Calculated properties

Ba3Ni2O6 (I4/mmm, #139) was studied in PBEsol+DMFT, where its largest long-lived d-shell local moment in the paramagnetic state equals 0.921 μB, its largest instantaneous d-shell moment m_inst equals 1.475 μB and its effective mass enhancement equals 2.727. Within r2SCAN, CoNi3Al4 (Pmmm, #47) (under biaxial strain of +2% in the (100) plane) is found to have a calculated electronic band gap of 0.00 eV.